First-principles data

Crystal & Space group & System & Functional & Mean nearest-neighbour (NN) spacing [Å] & Slab thickness between the outermost nuclei [Å] & Shortest interatomic contact [Å] \\
\hline
C40 niobium disilicide & P6$_2$22 & (0001) slab, slab thickness = 8.8 Å & PBEsol & 2.563 & 6.600 & 2.540 \\
Al$_2$CS & R3m & (11$\bar{2}$0) slab, slab thickness = 3.4 Å & PBEsol & 2.003 & 2.281 & 1.910 \\
GeSiO4 & P21/c & (010) surface, 10.9 Å film & PBE & 1.780 & 10.63 & 1.714 \\
D022 titanium trialuminide & - & (100) slab, slab thickness = 5.7 Å & PBEsol & 2.707 & 3.889 & 2.666 \\
iron trigallide & P4$_2$/mnm & (001) slab, slab thickness = 6.5 Å & PBEsol & 2.381 & 6.219 & 2.320 \\
K$_2$PtS$_2$ & Immm & (010) slab, slab thickness = 6.9 Å & LDA & 2.578 & 5.742 & 2.348 \\
Be$_3$CdS$_2$Te$_2$ & R3m & (11$\bar{2}$0) slab, slab thickness = 5.9 Å & PBE & 2.233 & 4.452 & 2.010 \\
TiTa$_2$Si$_6$ & C222 & (001) slab, slab thickness = 13.2 Å & PBE & 2.578 & 11.09 & 2.552 \\